With r²SCAN, of the electrons alone, at long wavelengths, we obtain for NaBi3Se5 in C2/m a birefringence of 0.691 and a refractive index of 3.664.
Calculations on monoclinic Er4O24RbTa2TlW4 in C2, no. 5 with PBE0, of the electrons alone, at long wavelengths yield a birefringence of 0.072 and a refractive index of 1.951.